First-principles data

compound & case & method & remark & shortest nonbonded distance from adsorbate N to surface Ge [Å] & largest change in N-O bond length on adsorption [Å] \\
\hline
NO adsorbed on Ge(100)-(2×1), with one H on each dimer atom & coverage 0.78 per nm², intact & r²SCAN+rVV10 & at best metastable, as a reacted form is lower in r2SCAN+rVV10 & 3.08 & 0.006 \\